Crystal	Space group	System	Method	Remark	Result	measured
AuBGeS4	I-4, no. 82	-	PET-MAD-S 1.6 (machine-learned potential)	-	V/N 19.8 A^3/atom	-
trimanganese silicide	Pm-3n, no. 223	under an applied pressure of 2 GPa	HISS	-	net magnetic moment μ 3.11 μB/atom	-
h-zirconium ruthenium phosphide	P-62m, no. 189	-	LDA	doubtful: the average over energy may be far from the value at the Fermi level itself, and can even change the other way	mean density of states in a window of roughly ±0.2 eV centred on EF 0.649 states/eV per atom	-
anti-CdI2-type Ti2O	P-3m1	+0.5% uniaxial strain along [0001]	GFN1-xTB (tight binding)	-	V/N 12.6 A^3/atom	-
Al4NiPt2Ru	Cmmm, no. 65	(010) plane strained biaxially by -2%	r²SCAN	-	first-shell Ru bond distance (max.) 3.081 Å; strain along the (010) plane normal 2.623 %	-
PdNiYb2Sb2	P-4m2, no. 115	-	HSEsol	doubtful: the run may have ended in a false, metastable or unconverged electronic or spin state	mean density of states in a window of roughly ±0.2 eV centred on EF 0.597 states/eV per atom; electron spin polarization in an energy window around EF -9.61 %; largest on-site spin moment 0.131 μB	-
lithium peroxide	P63/mmc, no. 194	starting from the wurtzite structure	TM	-	E_form -0.96 eV atom⁻¹	Li2O2 (hexagonal, P63/mmc): formation enthalpy -636 kJ/mol, or -1.65 eV/atom
CuRu3Y2	R-3m, no. 166	(0001) plane strained biaxially by +1.2%	PBEsol	-	mean density of states in a window of roughly ±0.2 eV centred on EF 1.087 states/eV per atom; elastic strain energy 4.740 meV/atom; mean biaxial stress (tension positive) 3.580 GPa	-
TaYMgPbO6	F-43m, no. 216	-	MS2	doubtful	hole conductivity effective mass (directional harmonic mean) 1.005 mₑ	-
PbMo3Nb3Ge	R3, no. 146	-	PBEsol	-	elastic constant C33 322.4 GPa; elastic constant C44 112.4 GPa; ν (Hill average) 0.295; polycrystalline longitudinal sound velocity 5.702 km/s; speed of sound (shear waves, polycrystal) 3.076 km/s; Debye characteristic temperature from elastic data 400.3 K	-
ReV4	I4/m, no. 87	-	PET-OMat-S (machine-learned potential)	-	V/N 13.7 A^3/atom	-
NiAg4Al5	P3m1	-	r²SCAN	-	mean density of states in a window of roughly ±0.2 eV centred on EF 0.341 states/eV per atom	-
delta-GaSe	P63mc	-	PET-OMat-S+D3(BJ) (machine-learned potential)	-	elastic constant C44 8.92 GPa; ν (Hill average) 0.253	-
Ga2In	I4/mmm, no. 139	(001) in-plane biaxial strain of +3%, no out-of-plane cell relaxation	r²SCAN+SOC	-	calculated band gap 0.00 eV	-
RhSrBaGe	R3m, no. 160	(0001) plane strained biaxially by -1%	PET-OMat-S (machine-learned potential)	-	elastic strain energy 1.615 meV/atom; mean biaxial stress (tension positive) -0.705 GPa	-
Ni8Co	I4/mmm, no. 139	-	HISS	-	calculated band gap 0.00 eV	-